Simulation summary

crystal, system, theory, remark, result
Co atom inserted into amorphous GeSe2, "total charge +1, sample mean over the set of cells", DD-PBE0 on r2SCAN geometries, not checked against measurements; a learned potential made the glass; the guest binds to a flaw of the glass in some cells, "migration energy barrier to a distance of 10 Å, referenced to the lowest site 0.99 eV"
"F/NH-terminated a-Si3N4 (4.3 F/nm², 4.3 NH/nm²)", "etch step (*N)SiF3 + HCl(g) → *NH + SiClF3(g) (HCl breaking the last Si-N back bond; once the site has reacted with 2 HF), four-coordinate Si site, Si-F = 1.57/1.57/1.58 Å and Si-N = 1.68 Å in the initial state, 1.68 Å bond dissociates, 1.16 nm² periodic cell", HSE06-D3(BJ)//r2SCAN+rVV10, "its edge-sharing tetrahedra may be unusually reactive; one patch of a glass that a learned potential made; one site of one small amorphous model; the reference surface relaxed to a lower form; the surface is metastable, as it has a lower form", "calculated E_g (thin slab with surface states, after the step, any gaseous product desorbed) 5.07 eV; E_HOMO − E_vac of the slab (after the step, any gaseous product desorbed) -6.40 eV; position of the slab's lowest empty electronic level after the step and loss of any gaseous product (vacuum level set to zero) -1.34 eV"